Simulation summary

r2SCAN+SOC run on ScCo2In (P4/mmm) finished: electronic DOS in a window of about ±0.4 eV centered on the Fermi energy = 0.440 states/eV per atom
r2SCAN+SOC run on La6SnBi (P4/mmm), In substituting for Sn, 1 in 4 finished: electronic DOS in a window of about ±0.4 eV centered on the Fermi energy = 1.190 states/eV per atom
r2SCAN meta-GGA run on Ca3NiGa3 (P-1) finished: electronic DOS in a window of about ±0.4 eV centered on the Fermi energy = 0.607 states/eV per atom
r2SCAN+rVV10 run on PtCoO2 (R-3m), zirconium substitutional on platinum, 1 out of 7 finished: electronic DOS in a window of about ±0.4 eV centered on the Fermi energy = 0.284 states/eV per atom
HSE06 hybrid DFT run on Zn7Ga3 (P-1) finished: electronic DOS in a window of about ±0.4 eV centered on the Fermi energy = 0.222 states/eV per atom
HSE06 hybrid DFT run on RuPtAl4 (R-3m), silicon substitutional on aluminum (4-fold site), 1 out of 16 finished: electronic DOS in a window of about ±0.4 eV centered on the Fermi energy = 0.334 states/eV per atom
DFT-LDA run on BaSrMn2O5 (P4/mmm) (remark: not the ground state) finished: electronic DOS in a window of about ±0.4 eV centered on the Fermi energy = 0.297 states/eV per atom, spin polarisation in the vicinity of the Fermi level = 25.92 %, maximum local spin moment = 3.394 μ_B
r2SCAN meta-GGA run on Zr2CoZn (P4/mmm), neutral antisite zinc on the cobalt sublattice, 32 atoms/cell finished: electronic DOS in a window of about ±0.4 eV centered on the Fermi energy = 0.631 states/eV per atom, spin polarisation in the vicinity of the Fermi level = 5.55 %, net spin magnetic moment per cell = 2.014 μ_B, maximum local spin moment = 1.661 μ_B
BEEF-vdW run on FeIr3 (Pm-3m) finished: electronic DOS in a window of about ±0.4 eV centered on the Fermi energy = 1.170 states/eV per atom, spin polarisation in the vicinity of the Fermi level = 20.84 %, maximum local spin moment = 2.829 μ_B
r2SCAN+SOC run on Ni5Ga2Sb (I4/mmm) finished: electronic DOS in a window of about ±0.4 eV centered on the Fermi energy = 0.508 states/eV per atom
rev-vdW-DF2 run on Ir5Sn7 (I4mm) finished: electronic DOS in a window of about ±0.4 eV centered on the Fermi energy = 0.395 states/eV per atom
vdW-DF run on Hf2TiRh2NiAl3 (Amm2) finished: electronic DOS in a window of about ±0.4 eV centered on the Fermi energy = 0.520 states/eV per atom
DFT-LDA run on MgInBi (Pnma) finished: electronic DOS in a window of about ±0.4 eV centered on the Fermi energy = 0.226 states/eV per atom
TM run on CaLa6Te8 (I4/mmm) (remark: doubtful) finished: electronic DOS in a window of about ±0.4 eV centered on the Fermi energy = 0.451 states/eV per atom
optPBE-vdW run on PdSnF6 (P-31c), Bi substituting for Pd, 25% Bi (remark: doubtful: the average over energy may be far from the value at the Fermi level itself, and can even change the other way) finished: electronic DOS in a window of about ±0.4 eV centered on the Fermi energy = 0.482 states/eV per atom
DFT (PBEsol) run on AgGa6Sn (P4/mmm), neutral tin vacancy defect, 32 atoms/cell finished: electronic DOS in a window of about ±0.4 eV centered on the Fermi energy = 0.423 states/eV per atom
HSE06 hybrid DFT run on MnCr2TeO8 (Cmmm), neutral Cr vacancy, 24-atom cell (remark: not the ground state) finished: electronic DOS in a window of about ±0.4 eV centered on the Fermi energy = 0.010 states/eV per atom, net spin magnetic moment per cell = 12 μ_B, maximum local spin moment = 2.818 μ_B
N12 run on HfTi3Ge2Si6 (C2) finished: electronic DOS in a window of about ±0.4 eV centered on the Fermi energy = 0.365 states/eV per atom
AM05 run on Sr2MgPd3Ge4 (P-4m2), neutral antisite magnesium on the palladium sublattice (5-fold site), 30 atoms/cell finished: electronic DOS in a window of about ±0.4 eV centered on the Fermi energy = 0.471 states/eV per atom
HSE06 hybrid DFT run on Ni7Ag2 (P-31m), neutral antisite nickel on the silver sublattice, 27 atoms/cell finished: electronic DOS in a window of about ±0.4 eV centered on the Fermi energy = 0.271 states/eV per atom, spin polarisation in the vicinity of the Fermi level = -40.15 %, net spin magnetic moment per cell = 19.69 μ_B, maximum local spin moment = 1.054 μ_B
HSE06 hybrid DFT run on Mg2Ir2Si (C2/m), silver substitutional on iridium, 1 out of 12 finished: electronic DOS in a window of about ±0.4 eV centered on the Fermi energy = 0.262 states/eV per atom
BEEF-vdW run on Ti4Co7Ge3Si3 (R3m), Au substituting for Co (12-fold site), 1 in 14 finished: electronic DOS in a window of about ±0.4 eV centered on the Fermi energy = 0.841 states/eV per atom
BEEF-vdW run on Y3IrPtAgIn3 (P3) finished: electronic DOS in a window of about ±0.4 eV centered on the Fermi energy = 0.555 states/eV per atom
optB88-vdW run on TaTi2Sn2Se10 (P3m1), neutral antisite selenium on the tin sublattice (site 2 of 2), 45 atoms/cell finished: electronic DOS in a window of about ±0.4 eV centered on the Fermi energy = 0.339 states/eV per atom
vdW-DF3-opt1 run on Ti2Pd2Au2InAl (P-4m2), neutral antisite gold on the titanium sublattice (8-fold site), 32 atoms/cell (remark: doubtful: the average over energy may be far from the value at the Fermi level itself, and can even change the other way) finished: electronic DOS in a window of about ±0.4 eV centered on the Fermi energy = 0.599 states/eV per atom
SCAN+rVV10 run on Ti2TaRu6Al3 (P-3m1) finished: electronic DOS in a window of about ±0.4 eV centered on the Fermi energy = 0.654 states/eV per atom
TASK run on MgScCu2 (P4/mmm), gold substitutional on copper, 1 out of 16 finished: electronic DOS in a window of about ±0.4 eV centered on the Fermi energy = 0.447 states/eV per atom
rev-vdW-DF2 run on Co9Se8 (I4/mmm), neutral selenium vacancy defect (5-fold site), 34 atoms/cell finished: electronic DOS in a window of about ±0.4 eV centered on the Fermi energy = 0.767 states/eV per atom, spin polarisation in the vicinity of the Fermi level = -15.87 %, net spin magnetic moment per cell = 4.243 μ_B, maximum local spin moment = 1.041 μ_B
HSE06 hybrid DFT run on Ag9Zn2Al (P4/mmm) finished: electronic DOS in a window of about ±0.4 eV centered on the Fermi energy = 0.246 states/eV per atom
SOGGA11 run on In4Sn4Bi3Sb (P3m1) finished: electronic DOS in a window of about ±0.4 eV centered on the Fermi energy = 0.461 states/eV per atom
EV93 run on Sc3URe8 (P3m1), neutral antisite rhenium on the scandium sublattice (next to 12 Re, 1 Sc and 3 U), 36 atoms/cell finished: electronic DOS in a window of about ±0.4 eV centered on the Fermi energy = 1.019 states/eV per atom, spin polarisation in the vicinity of the Fermi level = 10.06 %, net spin magnetic moment per cell = 4.293 μ_B, maximum local spin moment = 1.205 μ_B
r2SCAN+D3(BJ)-ATM run on Mo6PtAl (P-4m2), neutral interstitial oxygen atom, 32 atoms/cell finished: electronic DOS in a window of about ±0.4 eV centered on the Fermi energy = 0.613 states/eV per atom